W4MoS10 (R3m) by r2SCAN0 => computed width of the largest electronic gap close to EF 2.045 eV, computed energy gap between occupied and unoccupied states 2.045 eV